Calculated properties

compound  space group  functional  phonon-limited basal-plane resistivity at 300 K [μΩ·cm]  phonon-limited resistivity along the c axis at 300 K [μΩ·cm]  λ_ep  conduction-electron mean free path at 300 K [nm]
AsLaPRu₂  I4mm  r2SCAN  95.12  30.98  0.845  2.686